reaction Mo(N(CH3)2)4(g) + 8 N2O(g) → Mo(s) + 8 CO(g) + 12 H2(g) + 10 N2(g) by ωB97M(2) with measured sublimation enthalpies (remark: the same calculation in ωB97M-V missed its lab check) -> heat of reaction at 298 K (ΔH) -16.76 eV
amorphous HfO2 surface bearing 6.7 OH groups per nm², reaction C4H7O2* + H* → C3H8 + CO2* at a full inhibitor layer of butanoic acid (bound by nPrCOOH + OH* → C4H7O2* + H2O; 5.0 per nm²), 1.19 nm² cell by r2SCAN+rVV10 (remark: one patch of a glass that a learned potential made) -> H–C separation at the saddle point for the bond that forms 1.24 Å, C-C separation in the transition state, bond broken in the reaction 1.95 Å, dTS(O–H) of the bond cleaved in the reaction 1.52 Å, lower bound on the imaginary frequency along the reaction coordinate at the transition state 772 1/cm
amorphous SiO2 with 4.1 OH per nm², reaction O-H* + Ru(tmm)(CO)3 → O-Ru(CO)3(tmm·H)* (Ru(tmm)(CO)3 = tricarbonyl(trimethylenemethane)ruthenium) at a full inhibitor layer of (3-aminopropyl)triethoxysilane (bound by APTES + H* → SiC7H18NO2* + C2H6O; 1.4 per nm²), less one molecule per cell,, 1.45 nm² cell by HSE06-D3(BJ)//r2SCAN+rVV10 (remark: not checked against measurements; from a constrained structure, not a true saddle; one patch of a glass that a learned potential made; the slab has a lower form) -> transition-state energy relative to the separated reactants 0.73 eV, energy barrier with respect to the adsorbed state 1.61 eV, ΔETS = ETS(with inhibitor) − ETS(without inhibitor), best site on each surface 0.61 eV
amorphous In-Ga-Zn-O (In:Ga:Zn = 10:1:1), O atom (of a hydroxyl; neighbours In at 2.29 Å (which has 6 O), In at 2.34 Å (6 O), In at 2.43 Å (6 O); H at 0.974 Å; 0.97 Å from the defect) at interstitial H (charge +1; as a hydroxyl; nearest metals In at 2.6 Å, In at 2.7 Å, In at 2.7 Å, Ga at 2.9 Å and In at 3.0 Å) by LAK on r2SCAN geometries (remark: such values missed their lab check; a learned potential made the glass) -> electric quadrupole coupling constant C_Q of the O-17 nucleus -6.50 MHz, quadrupolar asymmetry parameter ηQ 0.65
Te(iPr)2 adsorbed on bare Cu(111), coverage 0.67 per nm², intact by rev-vdW-DF2 (remark: the same calculation in r2SCAN+rVV10 missed its lab check) -> adsorption energy (negative if bound) -1.45 eV
electron-attachment-induced fragmentation of gaseous Ge(CF3) into CF3⁻ and a neutral germanium atom by PBE0-D3(BJ)//ωB97X-D3(BJ) (remark: not checked against measurements; an atom's spin-orbit lowering may be too small) -> reaction threshold energy from thermochemistry at 0 K 0.98 eV
Al on In's site with added H near the interface of amorphous HfO2 on amorphous In3GaZn2O8, 1.5 Å into the amorphous In3GaZn2O8 from interface 1 by HSE06 (remark: one site in one model; the passivant doesn't stay bonded at the defect; its depth differs with its charge; not checked against measurements) -> hydrogen binding energy (positive when bound, relative to the free atom) for a charge-conserving reaction at q = +1 4.81 eV, binding energy Eb referenced to an isolated H atom, positive for a bound state, for the Fermi level at the middle of the amorphous In3GaZn2O8 band gap 4.31 eV, H binding energy with EF at the conduction band edge of a-In3GaZn2O8 (free-atom reference, positive = bound) 3.17 eV
Ta (#229), in shear on (112) along [-1-11], other stresses relaxed by r2SCAN (remark: past the first instability in r2SCAN) -> minimum eigenvalue of the acoustic tensor at 17.5% shear strain 6.9 GPa
gas-phase reaction TaCl4(OPh) → TaCl4 + OPh by ωB97M(2)//PBE0-D3(BJ) (remark: not checked against measurements) -> bond dissociation enthalpy (BDE) at 298 K 322.8 kJ/mol
amorphous InGaZnO4 of low density (5.24 g/cm³), O atom (bonded to 2 Ga and 1 Zn; 3.89 Å from the defect) at interstitial H (charge +1; as a hydroxyl; nearest metals In at 2.8 Å, Zn at 2.9 Å, In at 3.0 Å, Zn at 3.0 Å and In at 3.1 Å) by r2SCAN (remark: not checked against measurements; a learned potential made the glass; includes a lasting rearrangement of the glass; without the cell's charged background, about 0.2 eV higher per unit of positive charge; with the core hole its sign may differ) -> initial-state chemical shift of the O 1s binding energy from its mean in the defect-free film 0.13 eV, initial-state ΔBE(O 1s) vs. the same atom without the defect 0.14 eV
Si3Ge (space group P-4m2) in which In replaces 2.08% of the Ge atoms (2.5×10²⁰ cm⁻³), ordered alloy, periodic array of neutral dopants, at the undoped r2SCAN lattice, no spin-orbit coupling by r2SCAN (remark: the same calculation in HSE06 missed its lab check) -> optical effective mass of the undoped host at the same hole concentration in the rigid-band approximation 0.317 mₑ, unscreened free-carrier plasma energy from rigid emptying of the undoped host's valence bands to the same hole concentration 1.05 eV
H/Si(001)-(2×1) with rebonded SB-type steps, reaction SiHCl3(g) + H* → SiHCl2* + HCl(g) (exchange with a surface group; the two bonds swap partners) at a surface Si atom that is rebonded to a step, 4.73 nm² cell by RPBE//r2SCAN+rVV10 (remark: not checked against measurements) -> activation energy with respect to the adsorbed reactant 2.12 eV, transition-state energy relative to the separated reactants 2.48 eV, reverse barrier from the adsorbed products 1.34 eV, overall activation energy, largest rise from any state to a later one, with desorption included 2.48 eV